Formula; System; Theory; Remark; Result
bare MgO(100) surface; ordered monolayer of the sulfonic acid C6H6O3S (R-SO3H → RSO3* + H*, R = phenyl, H* on a surface anion), 4.55 molecules per square nanometre, with 2 in the computational cell; BEEF-vdW on rev-vdW-DF2 geometries; not checked against measurements; SAM formation energy per molecule vs the unfunctionalized surface and gas-phase precursor (negative if exothermic) -1.67 eV
unmodified platinum (111); ordered monolayer of the alcohol C12H26O (R-OH → RO* + ½ H2, R = dodecyl), 3.75 molecules per square nanometre, with 1 in the computational cell; optB88-vdW on rev-vdW-DF2 geometries; not checked against measurements; SAM formation energy per molecule vs the unfunctionalized surface and gas-phase precursor (negative if exothermic) -1.06 eV
unmodified titanium (0001); ordered monolayer of the carboxylic acid C5H10O2 (R-COOH → RCOO* + ½ H2, R = butyl), 4.49 molecules per square nanometre, with 1 in the computational cell; r²SCAN+rVV10 on rev-vdW-DF2 geometries; "not checked against measurements; r2SCAN+rVV10's magnetism here may be an artefact; a carboxylate has bent over, and binds through its carbon too; without spin, though the layer may be magnetic"; SAM formation energy per molecule vs the unfunctionalized surface and gas-phase precursor (negative if exothermic) -5.63 eV
unmodified silver (111); ordered monolayer of the phosphonic acid C8H19O3P (R-PO(OH)2 → RPO3* + H2, R = octyl), 3.47 molecules per square nanometre, with 1 in the computational cell; BEEF-vdW on rev-vdW-DF2 geometries; not checked against measurements; "SAM formation energy per molecule vs the unfunctionalized surface and gas-phase precursor (negative if exothermic) -0.26 eV; work function of the surface without the monolayer 4.63 eV"
bare Au(111); ordered monolayer of the phosphonic acid C10H6F17O3P (R-PO(OH)2 → RPO3* + H2, R = 1H,1H,2H,2H-perfluorodecyl), 2.29 molecules per nm², 1 per cell; r²SCAN+rVV10 on rev-vdW-DF2 geometries; "not checked against measurements; without the herringbone reconstruction"; "SAM formation energy per molecule vs the unfunctionalized surface and gas-phase precursor (negative if exothermic) 0.33 eV; work function of the surface without the monolayer 5.29 eV"
Si(110):H (1 H per topmost Si); ordered monolayer of the alkene C10H20 (Si-H* + R-CH=CH2 → Si-CH2CH2R*, R = octyl), 3.19 molecules per square nanometre, with 2 in the computational cell; r²SCAN+rVV10 on rev-vdW-DF2 geometries; not checked against measurements; SAM formation energy per molecule vs the unfunctionalized surface and gas-phase precursor (negative if exothermic) -1.99 eV
bare Ru(10-10); ordered monolayer of the amine C12H27N (R-NH2 → RNH2*, R = dodecyl), 4.36 molecules per nm², 1 per cell; BEEF-vdW on rev-vdW-DF2 geometries; not checked against measurements; "SAM formation energy per molecule vs the unfunctionalized surface and gas-phase precursor (negative if exothermic) -1.65 eV; work function of the surface without the monolayer 4.97 eV"
unmodified nickel (111); ordered monolayer of the phosphonic acid C7H9O3P (R-PO(OH)2 → RPO3H* + ½ H2, R = benzyl), 4.81 molecules per square nanometre, with 2 in the computational cell; rev-vdW-DF2; not checked against measurements; "SAM formation energy per molecule vs the unfunctionalized surface and gas-phase precursor (negative if exothermic) -1.74 eV; grafting energy per unit area from the vapour onto the ungrafted surface (negative = favourable) -8.3 eV/nm²; work function of the surface without the monolayer 5.37 eV"
clean rutile SnO2 (110) surface; ordered monolayer of the alcohol C10H5F17O (R-OH → RO* + H*, R = 1H,1H,2H,2H-perfluorodecyl, H* on a surface anion), 3.11 molecules per square nanometre, with 2 in the computational cell; BEEF-vdW on rev-vdW-DF2 geometries; "not checked against measurements; sensitive to the slab's thickness"; SAM formation energy per molecule vs the unfunctionalized surface and gas-phase precursor (negative if exothermic) -2.18 eV
bare ZrN(100); ordered monolayer of the carboxylic acid C13H26O2 (R-COOH → RCOO* + ½ H2, R = dodecyl), 3.18 molecules per nm², 1 per cell; rev-vdW-DF2; not checked against measurements; "SAM formation energy per molecule vs the unfunctionalized surface and gas-phase precursor (negative if exothermic) -3.78 eV; grafting energy per unit area from the vapour onto the ungrafted surface (negative = favourable) -12.0 eV/nm²; work function of the surface without the monolayer 2.73 eV"
bare Cu(100); ordered monolayer of the carboxylic acid C8H8O2 (R-COOH → RCOO* + ½ H2, R = benzyl), 4.51 molecules per nm², 2 per cell; BEEF-vdW on rev-vdW-DF2 geometries; not checked against measurements; "SAM formation energy per molecule vs the unfunctionalized surface and gas-phase precursor (negative if exothermic) -0.88 eV; work function of the surface without the monolayer 4.73 eV"
bare Ir(111); ordered monolayer of the alkyne C20H38 (R-C≡CH → RCC* + ½ H2, R = octadecyl), 5.24 molecules per nm², 1 per cell; optB88-vdW on rev-vdW-DF2 geometries; "not checked against measurements; a thicker slab probably binds a little more strongly"; SAM formation energy per molecule vs the unfunctionalized surface and gas-phase precursor (negative if exothermic) -3.25 eV
clean rutile TiO2 (110) surface; ordered monolayer of the phosphonic acid C11H23O3P (R-PO(OH)2 → RPO3H* + H*, R = undec-10-enyl, H* on a surface anion), 2.61 molecules per square nanometre, with 1 in the computational cell; rev-vdW-DF2; "not checked against measurements; sensitive to the slab's thickness"; "SAM formation energy per molecule vs the unfunctionalized surface and gas-phase precursor (negative if exothermic) -3.37 eV; grafting energy per unit area from the vapour onto the ungrafted surface (negative = favourable) -8.8 eV/nm²"
bare RuAl(110) surface; ordered monolayer of the phosphonic acid C8H19O3P (R-PO(OH)2 → RPO3* + H2, R = octyl), 3.99 molecules per square nanometre, with 1 in the computational cell; rev-vdW-DF2; "not checked against measurements; r2SCAN+rVV10's magnetism here may be an artefact"; "SAM formation energy per molecule vs the unfunctionalized surface and gas-phase precursor (negative if exothermic) -2.41 eV; grafting energy per unit area from the vapour onto the ungrafted surface (negative = favourable) -9.6 eV/nm²; work function of the surface without the monolayer 4.96 eV"
bare GaN(10-10) surface; ordered monolayer of the carboxylic acid C7H6O2 (R-COOH → RCOO* + H*, R = phenyl, H* on a surface anion), 2.43 molecules per square nanometre, with 2 in the computational cell; BEEF-vdW on rev-vdW-DF2 geometries; not checked against measurements; SAM formation energy per molecule vs the unfunctionalized surface and gas-phase precursor (negative if exothermic) -3.39 eV
unmodified rhodium (111); ordered monolayer of the thiol C6H5F9S (R-SH → RS* + ½ H2, R = 1H,1H,2H,2H-perfluorohexyl), 2.68 molecules per square nanometre, with 1 in the computational cell; r²SCAN+rVV10 on rev-vdW-DF2 geometries; not checked against measurements; "SAM formation energy per molecule vs the unfunctionalized surface and gas-phase precursor (negative if exothermic) -2.70 eV; work function of the surface without the monolayer 5.24 eV"
clean rutile GeO2 (110) surface; ordered monolayer of the phosphonic acid C6H7O3P (R-PO(OH)2 → RPO3H* + H*, R = phenyl, H* on a surface anion), 3.74 molecules per square nanometre, with 2 in the computational cell; r²SCAN+rVV10 on rev-vdW-DF2 geometries; "not checked against measurements; sensitive to the slab's thickness; a proton has passed between the heads, so the equation gives their average form"; SAM formation energy per molecule vs the unfunctionalized surface and gas-phase precursor (negative if exothermic) -3.27 eV
β-Si3N4(0001) surface with 6.0 OH/nm² and 6.0 NH/nm²; ordered monolayer of the aminosilane C10H16F9NSi (O-H* + R-SiMe2(NMe2) → O-SiMe2R* + HNMe2, R = 1H,1H,2H,2H-perfluorohexyl), 2 molecules per square nanometre, with 1 in the computational cell; rev-vdW-DF2; "not checked against measurements; the uncoated surface has a lower, rebuilt form"; "SAM formation energy per molecule vs the unfunctionalized surface and gas-phase precursor (negative if exothermic) -1.17 eV; grafting energy per unit area from the vapour onto the ungrafted surface (negative = favourable) -2.3 eV/nm²"
bare AlN(10-10) surface; ordered monolayer of the thiol C12H23F3S (R-SH → RS* + H*, R = 12,12,12-trifluorododecyl, H* on a surface anion), 4.32 molecules per square nanometre, with 2 in the computational cell; BEEF-vdW on rev-vdW-DF2 geometries; not checked against measurements; SAM formation energy per molecule vs the unfunctionalized surface and gas-phase precursor (negative if exothermic) -3.48 eV
unmodified rhenium (0001); ordered monolayer of the amine C4H11N (R-NH2 → RNH2*, R = butyl), 4.36 molecules per square nanometre, with 2 in the computational cell; r²SCAN+rVV10 on rev-vdW-DF2 geometries; not checked against measurements; "SAM formation energy per molecule vs the unfunctionalized surface and gas-phase precursor (negative if exothermic) -1.31 eV; work function of the surface without the monolayer 5.17 eV"
pristine (001) facet of monoclinic-phase ZrO2; ordered monolayer of the thiol C6H6S (R-SH → RS* + H*, R = phenyl, H* on a surface anion), 3.73 molecules per square nanometre, with 1 in the computational cell; BEEF-vdW on rev-vdW-DF2 geometries; "not checked against measurements; the surface may rebuild to a lower form"; SAM formation energy per molecule vs the unfunctionalized surface and gas-phase precursor (negative if exothermic) -0.93 eV
adsorbate-free α-Al2O3(1-102); ordered monolayer of the sulfonic acid C12H26O3S (R-SO3H → RSO3* + H*, R = dodecyl, H* on a surface anion), 2.74 molecules per square nanometre, with 2 in the computational cell; optB88-vdW on rev-vdW-DF2 geometries; not checked against measurements; SAM formation energy per molecule vs the unfunctionalized surface and gas-phase precursor (negative if exothermic) -4.73 eV
unmodified cobalt (0001); ordered monolayer of the carboxylic acid C11H5F17O2 (R-COOH → RCOO* + ½ H2, R = 1H,1H,2H,2H-perfluorodecyl), 2.72 molecules per square nanometre, with 1 in the computational cell; rev-vdW-DF2; not checked against measurements; "SAM formation energy per molecule vs the unfunctionalized surface and gas-phase precursor (negative if exothermic) -1.56 eV; grafting energy per unit area from the vapour onto the ungrafted surface (negative = favourable) -4.2 eV/nm²; work function of the surface without the monolayer 5.23 eV"
unpassivated (0001) face of hexagonal La2O3; ordered monolayer of the amine C4H11N (R-NH2 → RNH2*, R = butyl), 2.99 molecules per square nanometre, with 2 in the computational cell; rev-vdW-DF2; not checked against measurements; "SAM formation energy per molecule vs the unfunctionalized surface and gas-phase precursor (negative if exothermic) -0.99 eV; grafting energy per unit area from the vapour onto the ungrafted surface (negative = favourable) -3.0 eV/nm²"
bare NiAl(110) surface; ordered monolayer of the carboxylic acid C3H6O2 (R-COOH → RCOO* + ½ H2, R = ethyl), 3.46 molecules per square nanometre, with 2 in the computational cell; r²SCAN+rVV10 on rev-vdW-DF2 geometries; not checked against measurements; "SAM formation energy per molecule vs the unfunctionalized surface and gas-phase precursor (negative if exothermic) -1.62 eV; work function of the surface without the monolayer 4.88 eV"
unmodified tantalum (110); ordered monolayer of the phosphonic acid C12H11O3P (R-PO(OH)2 → RPO3H* + ½ H2, R = biphenyl-4-yl), 5.21 molecules per square nanometre, with 2 in the computational cell; optB88-vdW on rev-vdW-DF2 geometries; "not checked against measurements; a proton has passed between the heads, so the equation gives their average form"; SAM formation energy per molecule vs the unfunctionalized surface and gas-phase precursor (negative if exothermic) -3.50 eV